a-HfO2 on a-InGaZnO4, added O atom (bonded to 1 O at 1.46 Å, 1 Hf at 2.10 Å and 1 Zn at 2.18 Å; 0.5 Å into the amorphous HfO2 from the interface) at interstitial O (charge 0; 0.5 Å into the amorphous HfO2 from the interface) in a stack
functional: r2SCAN ΔSCF on HSE06 geometries
remark: atoms' shifts narrowly missed their lab check; one small model of the interface
core-level O 1s binding-energy shift (relative to the mean line inside the amorphous HfO2 without the defect): 2.19 eV

amorphous HfO2 on amorphous InGa3Zn2O8, O atom (bonded to 3 Hf at 2.01 to 2.16 Å; 5.9 Å into the amorphous HfO2 from the interface) in a stack
functional: r2SCAN ΔSCF on HSE06 geometries
remark: atoms' shifts narrowly missed their lab check; one small model of the interface
core-level O 1s binding-energy shift (relative to the mean line inside the amorphous HfO2): 0.36 eV